crystal; space group; case; theory; calculated largest energy gap near the Fermi level [eV]; calculated energy separation between the highest filled and lowest empty states [eV]
RbKI2O6; Pm; neutral oxygen vacancy (3-fold site), supercell of 30 atoms; HSE06; 3.356; 3.356